{"formula": "hexagonal Sb₂Te", "case": "+3% uniaxial strain along [11-20]", "xc": "rVV10", "volume per atom [A^3/atom]": 34.2}
{"formula": "Ni₃Co₃Ga₂ intermetallic", "sg": "No. 47", "case": "+1.2% biaxial strain in the (001) plane", "xc": "DFT (PBEsol)", "near-Fermi-level density of states (DOS, window half-width ≈ 0.2 eV) [states/eV per atom]": 1.104, "spin polarisation in the vicinity of the Fermi level [%]": -73.52, "maximum site-projected spin moment [μ_B]": 1.457, "E_strain [meV/atom]": 1.842, "average in-plane stress (tensile positive) [GPa]": 2.121}
{"formula": "InAl2GaAs2Bi2", "sg": "Cm", "case": "on the lattice of InAl2GaAs2Sb2", "xc": "DFT (PBEsol)", "reflectance (589 nm) [%]": 44.36, "n(589 nm)": 4.553, "k at 589 nm": 1.376, "n(193 nm)": 0.891, "k at 193 nm": 2.337}
{"formula": "Cd₃SeTe₂", "sg": "No. 15", "xc": "r2SCAN meta-GGA", "heat of formation [eV/atom]": -0.47}